TiSnC2 in R-3m; SevenNet-l3i5 (machine-learned potential); wavenumber of the lowest-lying optical phonon at the Brillouin zone centre (negative if imaginary): 89.00 1/cm
Na2S in Pnma; PBEsol; orientationally averaged effective hole mass (harmonic average): 0.717 m0
Bi2Te3 in R-3m, -0.8% biaxial strain in the (0001) plane; PBE+D3(BJ); unit-cell edge length a: 4.358 Å; unit cell dimension c: 30.49 Å; D_calc: 7.954 g/cc; average nearest-neighbor distance: 3.098 Å; distance from tellurium to the closest atom in its first coordination shell: 3.063 Å; longest Te–neighbour distance in the first coordination sphere: 3.236 Å [measured: unstrained Bi2Te3 (tetradymite, R-3m): density 7.7 g/cm³; unstrained Bi2Te3 (trigonal, R-3m): a = 4.38 Å]
NiCuCo in P3m1; EAM (force field) (remark: without LO-TO splitting); ω_max(Γ): 271 1/cm